First-principles data

Compound; Space group; Functional; Result
Ti4CdAg; Pmmn; hybrid DFT (HSE06); atomic volume 18 Å3/atom
Mn13Fe3; Amm2; PBEsol+DMFT; "largest screened d-shell local moment in the paramagnetic phase 0.733 μ_B; largest instantaneous d-shell moment m_inst 2.170 μ_B; quasiparticle mass enhancement 1.886"